We ran r2SCAN+rVV10 on TiSeI (P21/c) and found that its G-modulus is 14 GPa and its Young's modulus E is 35 GPa. We ran r2SCAN meta-GGA on PdPb (Pnma) and found that its cell volume per atom is 21.3 Å3/atom.